DFT results

Compound	Symmetry	Case	Method	Remark	Result
MnCo₅Sb	P4/mmm	-	DFT-PBEsol	doubtful: the cells may be in different spin or electronic states, so their differences needn't come from the stated change	mean density of states in a window of roughly ±0.2 eV centred on EF 1.230 states/eV per atom; spin polarization around the Fermi energy 27.43 %; maximum local spin moment 1.374 μ_B
Ga	Cmcm	pressurized to 9 GPa	DFT-HSE06	-	mean density of states in a window of roughly ±0.2 eV centred on EF 0.273 states/eV per atom; mean carrier speed at the Fermi energy 15.63 10⁵ m/s
Sc₃GaAlN₅	I4mm	-	SCAN	-	ΔHf -1.6 eV atom⁻¹
Na2SiGeH6	Pm	-	r²SCANh+SOC	-	calculated bandgap energy 3.1 eV
Mg₆CdO₇	R3̄m	lattice parameters set to Mg₆ZnO₇ values	mBJ	-	calculated bandgap energy 4.4 eV
Cd₂Mg₂SeTe₃	P3m1	under +1.5% shear between [11̄00] and [112̄0]	HISS+SOC	-	calculated bandgap energy 2.1 eV
IrSi	Pnma	on the lattice of NiSi	optB88-vdW	-	mean density of states in a window of roughly ±0.4 eV centred on EF 0.455 states/eV per atom
SmNi₂P₂	Fmmm	+3% biaxial (001) strain at constant perpendicular cell length	DFT-HSE06	-	mean density of states in a window of roughly ±0.4 eV centred on EF 0.414 states/eV per atom; maximum local spin moment 5.223 μ_B